crystal; symmetry; case; method; remark; result
(010) Ge4Si3C surface; No. 8; 5.6 Å film; GGA-PBEsol; doubtful: the cells may differ in a second way, such as a distortion that only some of them made, so their differences needn't come from the stated change; workfunction 4.7 eV
Au5Sn; R32; Al substituting for Sn, 1 in 4; GGA-PBE; -; density of states N(E) averaged over approximately EF ± 0.4 eV 0.304 states/eV per atom
Pd; -; (001) film, about 10 Å thick, with Au for the outermost Pd; GGA-PBE; -; "mean nearest-neighbour distance 2.786 Å; separation of the outermost nuclei along the surface normal 8.153 Å; substituent–host NN distance in the slab 2.873 Å"
ordered Si0.25Ge0.75O2; No. 71; -; GGA-PBE; -; "lattice constant a 5.710 Å; lattice constant b 6.244 Å; c-axis lattice parameter 6.267 Å"
IrO2; P42/mnm; (100) surface, 6.7 Å film; MACE-MPA-0 (machine-learned potential); -; surface energy σ 1.7 J/m^2
(001) Ruddlesden-Popper Ba2PbO4 surface; No. 139; 19.9 Å film; LDA; -; E_vac − E_CBM 2.5 eV
SnGe; F-43m; (110) surface, 11.0 Å film, hydrogen-capped; GGA-PBE; -; γ (relative to bulk and molecular H2) 0.419 J/m^2
1T-NiTe2; P-3m1; (10-10) surface, 10.0 Å film; GGA-PBEsol; -; surface energy σ 0.6 J/m^2
monoclinic Cr3Se4; C2/m; (110) surface, 10.5 Å film; RPBE; -; workfunction 4.8 eV
Na3Ag5Se4; No. 215; -; GGA-PBE; -; enthalpy of formation -0.4 eV per atom
WTe2; -; neutral Te vacancy (V_Te) in a sheet, 36-atom cell; LDA; doubtful; ionization potential 4.9 eV
ordered Sn0.5Si0.5O2; No. 20; P replacing O (P_O) (site 1 of 2), 1 in 16; SevenNet-l3i5+D3(BJ) (machine-learned potential); -; energy of substitution 4.4 eV
ordered Mg0.5Zn0.5O; No. 12; -; GGA-PBEsol; -; "lattice constant a 9.955 Å; lattice constant b 3.002 Å; c-axis lattice parameter 8.477 Å"
TiSnO4; I-4m2; (100) surface, 3.8 Å film; HSE03; -; calculated bandgap 4.3 eV
(11-20) InGaSbAs surface; No. 156; 8.7 Å film; GGA-PBE; -; surface energy σ 0.4 J/m^2
NbVN2; P-6; neutral Nb vacancy (site 1 of 3), 36-atom cell, from the pure elements; vdW-DF; doubtful: it includes the strain energy of another functional's geometry; ΔEf 1.6 eV